MACE-MPA-0 (machine-learned potential) gives SrCaMg4As2P2 [Cmmm] (remark: doubtful: the cell and its end members may not have kept one structure) an energy of mixing from SrMg2AsP and CaMg2AsP in the Cmmm structure of 2.369 meV/atom.